{"compound": "Al2GaC", "space_group": "P-3m1, no. 164", "method": "r²SCAN", "D_calc [g/cm3]": 3.66, "signed distance to the hull of all other phases (positive above) [meV/atom]": 93, "cohesive energy [eV/atom]": 4.44, "total DOS at the Fermi energy [per eV per atom]": 0.13}